{"compound": "reaction NbCp(CO)4* + H* → Nb(CO)4* + CpH* on Si-terminated NbSi2(10-12)", "method": "harmonic transition-state theory on optB88-vdW//rev-vdW-DF2", "remark": "the same calculation in rev-vdW-DF2 missed its lab check on barriers; the saddle is only one stage's, and another may be higher; the barrier may be far too high, as the path may not begin at the reactant's lowest pose; DFT didn't follow the whole path", "200 °C forward rate constant per site at unit coverages, log10(k/s⁻¹)": -4.8, "300 °C forward rate constant per site at unit coverages, log10(k/s⁻¹)": -1.5, "400 °C forward rate constant per site at unit coverages, log10(k/s⁻¹)": 0.8}
{"compound": "an N dangling bond (backed by two Si and one Ga) near the interface of Si3N4 on the polar faces of GaN", "system": "1.3 Å into the amorphous Si3N4 from interface 1, the Ga face, (0001), of GaN against Si3N4, total charge 0, reaction: N• + H2 → N-H + H", "method": "r2SCAN meta-GGA", "remark": "one path at one site in one model; the start was held apart, and is no minimum; the H2 is bound to the site; the released atom ends up bonded, not free; not checked against measurements", "energy of the final state relative to the initial state [eV]": -0.43}
{"compound": "(0001) face of beta-Si3N4 carrying 6.0 NH2 and 6.0 NH groups per square nanometer", "system": "etch step (*N)2(*NH)SiF + HCl(g) + NH3(g) → (*N)2SiClF···*NH2 + NH3(g) (HCl adding across the Si-N back bond (to *NH), with NH3 as the proton's relay), simulation box with 1.50 nm² in-plane area", "method": "HSE06-D3(BJ)//r2SCAN+rVV10", "computed pre-reaction bandgap of the thin slab with surface states [eV]": 4.30, "E_HOMO − E_vac of the slab before reaction [eV]": -5.05, "lowest unoccupied level of the slab relative to the vacuum level before reaction [eV]": -0.74, "computed HOMO–LUMO gap of the thin slab after the step (including surface states, any gaseous product removed) [eV]": 4.43, "slab HOMO energy vs. vacuum after reaction, with any gas-phase product removed [eV]": -5.24, "lowest unoccupied eigenvalue of the reacted slab, referenced to the vacuum level, with no gas-phase products present [eV]": -0.80}
{"compound": "the gas-phase dissociative ionization e⁻ + SnH2(iPr) → SnH(iPr) + H⁺ + 2 e⁻", "method": "r2SCAN-D4//ωB97X-D3(BJ)", "remark": "not checked against measurements", "thermochemical threshold at 0 K [eV]": 15.76}
{"compound": "an O vacancy near the interface of orthorhombic Hf0.5Zr0.5O2(100) on amorphous SiO2", "system": "0.7 Å into the orthorhombic Hf0.5Zr0.5O2 from interface 1, at a site bonded to 1 Hf + 1 Zr", "method": "HSE06 hybrid DFT", "remark": "one site in one model; this method missed its lab check", "effective U for charge state +1 [eV]": 0.45}
{"compound": "lone Cu adatom on an Zn-doped Cu(100) surface (1/4 of top-layer sites substituted)", "method": "RPBE", "remark": "not checked against measurements; the added element's arrangement is assumed", "lowest hopping diffusion barrier [eV]": 0.483, "E_a (exchange mechanism, adatom with surface atom) [eV]": 0.590}
{"compound": "an isolated pair of neutral Si and Co atoms", "system": "lowest electronic state found, spin-unrestricted", "method": "scalar-relativistic r2SCAN", "expectation value of S² at a separation of 0.5 Å": 3.75, "expectation value of S² at a separation of 0.6 Å": 3.75, "expectation value of S² at a separation of 0.7 Å": 3.75, "expectation value of S² at a separation of 0.8 Å": 3.75, "expectation value of S² at a separation of 0.9 Å": 0.77, "expectation value of S² at a separation of 1 Å": 0.77}
{"compound": "Ca5Ir", "space_group": "No. 62", "system": "r2SCAN-optimized geometry with lattice parameters c < a < b", "method": "r2SCAN + Boltzmann transport with a constant mean free path", "remark": "this method missed its lab check", "1/(e·abs(mean R_H)) at 295 K [×10²² cm⁻³]": 0.920, "carrier Hall mobility normalised to a mean free path of 1 nm at 295 K [cm²/Vs]": 2.26}